Computed values

When the Co₂Al₃ (0001) surface in P3̄m1 is calculated with r2SCAN, the WF is 4.46 eV.

We ran r2SCAN on the ScNi₄P₃ (102) surface in P4/mmm (no spin) and found that its WF is 4.32 eV.

When the (112) surface of In2Ga in I4/mcm is calculated with r2SCAN+rVV10, the WF is 4.00 eV.

When the (010) surface of SrCu4Si2 in Cmmm is calculated with r2SCAN, the WF is 1.76 eV.

We ran r2SCAN on the Y₂C₂Te (311̄) surface in C2/c and found that its WF is 3.21 eV.

When the LaIr₂Ge₂ (103) surface in P4/nmm is calculated with r2SCAN, the WF is 4.08 eV.

When the La₂MgIn₈ (112) surface in P4/mmm is calculated with r2SCAN, the WF is 3.64 eV.

When the Ba₂MnZn₂Sb₂O₂ (105) surface in I4/mmm is calculated with r2SCAN, the WF is 3.06 eV.

When the SrPd₂Sn₄ (100) surface in Cmcm is calculated with r2SCAN+rVV10, the WF is 2.38 eV.

When the (10-11) surface of CaAu2Zn3 in P6/mmm is calculated with r2SCAN, the WF is 4.19 eV.

We ran r2SCAN on the Sc₂Ni₄Ga₃ (130) surface in Cmce (no spin) and found that its WF is 4.16 eV.

When the Ca₂PtN₂ (011) surface in Immm is calculated with r2SCAN, the WF is 1.95 eV.

When the KCuScTe₃ (130) surface in Cmcm is calculated with r2SCAN, the WF is 4.78 eV.

We ran r2SCAN on the CsCl-type ZrRu (211) surface and found that its WF is 3.30 eV.

We ran r2SCAN on the VPtAl (0001) surface in P6₃/mmc and found that its WF is 3.96 eV.

We ran r2SCAN on the Heusler Rh₂MnSn (111) surface in Fm3̄m and found that its WF is 3.96 eV.

When the (100) surface of Zr4Zn2O in Fd-3m is calculated with r2SCAN, the WF is 3.77 eV.

When the TiV₃ (110) surface in Fm3̄m is calculated with r2SCAN, the WF is 4.40 eV.

When the WFeB (013) surface in Pnma is calculated with r2SCAN, the WF is 4.71 eV.

When the (10-12) surface of Sc5Ge3 in P63/mcm is calculated with r2SCAN, the WF is 3.72 eV.

When the Tb₂Al (013) surface in Pnma is calculated with r2SCAN, the WF is 3.56 eV.

When the alpha-Fe₆Ga₅ (201̄) surface is calculated with r2SCAN, the WF is 4.21 eV.

We ran r2SCAN on the Y₆Te₂S (011) surface in P2₁/c and found that its WF is 3.22 eV.

We ran r2SCAN on the (112) surface of TaCoP in Pnma and found that its WF is 4.49 eV.

When the ScHf (100) surface in Pmma is calculated with r2SCAN, the WF is 4.06 eV.

When the KBaGa (0001) surface in P3̄m1 is calculated with r2SCAN, the WF is 2.24 eV.

When the Ho₆BeS₅ (010) surface in C2/m is calculated with r2SCAN, the WF is 2.62 eV.

When the Mg₄ZrPd₁₅ (113) surface in P4/mmm is calculated with r2SCAN, the WF is 4.40 eV.

When the antiperovskite Fe₃GaC (011̄2) surface is calculated with r2SCAN, the WF is 4.40 eV.

We ran r2SCAN on the Gd₂Cu₂As₃O (001) surface in P4/nmm and found that its WF is 5.05 eV.

When the Mg₂MnPd₆ (011) surface in Pnma is calculated with r2SCAN, the WF is 4.51 eV.

When the GdFe₄B (112̄0) surface in P6/mmm is calculated with r2SCAN, the WF is 3.72 eV.